{"formula": "tetragonal Rh6ZrHf", "sg": "P4/mmm, no. 123", "case": "lattice fixed to that of HfNbRh6", "xc": "HSE06", "theoretical electronic band gap [eV]": 0.00}
{"formula": "trigonal FeLiF6", "sg": "P312, no. 149", "case": "lattice fixed to that of LiRuF6", "xc": "BLYP", "theoretical electronic band gap [eV]": 1.70}
{"formula": "cubic Ir2La", "sg": "Fd-3m, no. 227", "case": "lattice fixed to that of NdIr2", "xc": "AM05+U", "theoretical electronic band gap [eV]": 0.00, "experiment": "unstrained Ir2La (Fd-3m): band gap 0 eV (a metal, no gap)"}
{"formula": "CaAg3Ga2", "sg": "Cmmm", "xc": "LDA", "theoretical electronic band gap [eV]": 0.00}
{"formula": "trigonal Nb6C2N", "sg": "P312, no. 149", "xc": "HSE06", "theoretical electronic band gap [eV]": 0.00}
{"formula": "trigonal scandium(III) fluoride", "sg": "P-3m1, no. 164", "xc": "B1WC", "theoretical electronic band gap [eV]": 7.71}
{"formula": "MgPrZn", "sg": "P-62m", "xc": "r2SCAN+SOC", "theoretical electronic band gap [eV]": 0.00}
{"formula": "MgPbSSe", "sg": "P-6m2", "xc": "GLLB-SC", "theoretical electronic band gap [eV]": 1.51}
{"formula": "tetragonal Bi2Mg2NaK", "sg": "P4mm, no. 99", "xc": "evGW0@r2SCAN", "theoretical electronic band gap [eV]": 1.03}
{"formula": "LaYBi2", "sg": "R-3m", "xc": "HSE12", "theoretical electronic band gap [eV]": 0.00}
{"formula": "LaYRuPd", "sg": "F-43m", "xc": "vdW-DF-C09", "theoretical electronic band gap [eV]": 0.00}
{"formula": "cubic PtCo3Si8", "sg": "Pm-3m, no. 221", "xc": "HISS", "theoretical electronic band gap [eV]": 0.00}
{"formula": "orthorhombic yttrium sulfofluoride", "sg": "Pnma, no. 62", "case": "lattice fixed to that of LaSF", "xc": "HSE06", "theoretical electronic band gap [eV]": 3.86}
{"formula": "Al4NP3", "sg": "Amm2", "xc": "r2SCAN+rVV10", "remark": "doubtful: the gap is so narrow that the bands may be crossed or inverted", "theoretical electronic band gap [eV]": 0.05}
{"formula": "rhombohedral Al5In2P3As4", "sg": "R3m, no. 160", "xc": "HSE06", "theoretical electronic band gap [eV]": 1.48}
{"formula": "rhombohedral Ag4BaSb2", "sg": "R-3m, no. 166", "xc": "HSE06", "theoretical electronic band gap [eV]": 0.00}